DFT results

At the r2SCAN on HSE06 geometries level, Sn on Si's site next to interstitial Si in diamond cubic Si (Fd-3m) (charge +1, spin 1/2, about Cs symmetry, nucleus: Si with 4 Si at 2.38 to 2.39 Å, 2.77 Å from the atom with the most spin) (remark: this charge is never the stable one; the isotropic part lacks core polarization) shows an isotropic ²⁹Si hyperfine parameter A_iso of -105 MHz and an anisotropic ²⁹Si hyperfine constant b (A∥ = a + 2b) of 0.81 MHz.
According to r2SCAN on HSE06 geometries, interstitial Pt in β-Si3N4 (P63/m) (charge -1, spin 1/2, about C3h symmetry, nucleus: Si with 4 N at 1.73 to 1.74 Å, 6.06 Å from the atom with the most spin, mean of 6 alike) (remark: this charge is never the stable one; the isotropic part lacks core polarization) has an isotropic ²⁹Si hyperfine parameter A_iso of -1.52 MHz and an anisotropic ²⁹Si hyperfine constant b (A∥ = a + 2b) of -0.05 MHz.
At the PBEsol on HSE06 geometries level, Fe in an interstitial position (Fe_i) in 4H-SiC (P6_3mc) (4H polytype, charge +1, spin 3/2, about C3v symmetry, nucleus: Si with 4 C at 1.88 to 1.90 Å, 3.87 Å from the atom with the most spin, mean of 3 alike) (remark: the isotropic part lacks core polarization) shows an isotropic ²⁹Si hyperfine parameter A_iso of -7.33 MHz and an anisotropic ²⁹Si hyperfine constant b (A∥ = a + 2b) of -0.61 MHz.
At the hybrid DFT (HSE06) level, Mg on Si's site next to N on O's site in alpha-quartz SiO2 (P3221) (charge 0, spin 1/2, about C1 symmetry, nucleus: Si with 4 O at 1.60 to 1.71 Å, 2.87 Å from the atom with the most spin) (remark: the isotropic part lacks core polarization) shows an isotropic ²⁹Si hyperfine parameter A_iso of -3.80 MHz and an anisotropic ²⁹Si hyperfine constant b (A∥ = a + 2b) of -2.09 MHz.